First-principles data

SrP$_{5}$ (P2$_{1}$/m, monoclinic)
functional: r2SCAN
cell volume per atom: 22.7 Å³ per atom

CsGeIBr2 (P212121)
functional: r2SCAN+rVV10
hole effective mass in the heaviest direction: 2.32 m_e
VB1–VB2 splitting at the VBM: 0.15 eV
minimum CB to CB+1 separation ΔE$_{min}$ around the CBM: 0.00 eV
smallest separation ΔE$_{min}$ to the next band for near-edge hole states: 0.00 eV
splitting between the spin-up and spin-down conduction band minima: 0.00 eV
energy separation between the VBM and the opposite-spin valence band edge: 0.00 eV

SnGeF$_{6}$ (R$\bar{3}$, rhombohedral)
functional: r2SCAN+rVV10
ρ$_{calc}$: 4.55 g/cm3
E$_{compound}$ − E$_{competing}$ phases: 38 meV atom⁻¹
E$_{coh}$ per atom: 4.20 eV/atom

SiOF2 (Cmcm)
functional: r2SCAN+rVV10
heat of formation: -3.29 eV/atom